* HfN (space group P6$_{3}$mc, no. 186): RPBE (remark: doubtful: it includes the strain energy of another functional's geometry) ΔH$_{f}$ -1.33 eV/atom [lab value: HfN (B1, Fm-3m): formation enthalpy -88.2 kcal/mol (298 K)]
* CsLaBi (space group I4/mmm, no. 139): MACE-MPA-0 (machine-learned potential) ΔH$_{f}$ -0.56 eV/atom
* PbCdSSe (space group Pmm2): r2SCAN (remark: doubtful: it includes the strain energy of another functional's geometry) ΔH$_{f}$ -0.61 eV/atom
* HfSnPtSe$_{6}$ (space group P3m1, no. 156): PBE (remark: doubtful: it includes the strain energy of another functional's geometry) ΔH$_{f}$ -0.67 eV/atom
* Pd$_{2}$AgSn$_{2}$ (space group P3m1, no. 156): SevenNet-l3i5 (machine-learned potential) ΔH$_{f}$ -0.37 eV/atom
* Pd$_{2}$CoNiGe$_{2}$ (space group P$\bar{6}$m2, no. 187): MACE-MPA-0 (machine-learned potential) ΔH$_{f}$ -0.27 eV/atom
* In$_{2}$GaSb$_{3}$ (space group P3m1, no. 156): PBEsol ΔH$_{f}$ -0.07 eV/atom
* La$_{2}$PbSnO$_{6}$ (space group P4/mmm, no. 123): PBE (remark: doubtful: it includes the strain energy of another functional's geometry) ΔH$_{f}$ -1.81 eV/atom